{"formula": "ZnV1.5Rh0.5O4", "sg": "I41/a, tetragonal", "case": "random substitutional alloy", "xc": "r²SCAN+U", "ΔEf [eV atom⁻¹]": -2.06}
{"formula": "Ba5Si8O21", "sg": "C2/c, monoclinic", "case": "v_Ba migration, ion charge: 2, path: the easiest", "xc": "r²SCAN on a learned potential's paths", "diffusion barrier [eV]": 1.46}
{"formula": "alpha-Al2O3", "sg": "R-3c", "case": "C on Al's site next to interstitial H", "xc": "PBE0", "remark": "C_Al–H_i(-2) has rearranged away from the named sites; the host may rearrange around C_Al–H_i(-3)", "(3-/2-) CTL above the VBM [eV]": 6.90}
{"formula": "AlYO3", "sg": "Pnma", "case": "Mn at the Y position", "xc": "r²SCAN with HSE06 band edges", "emission FWHM at 300 K for electron capture in charge state 0 [eV]": 0.86}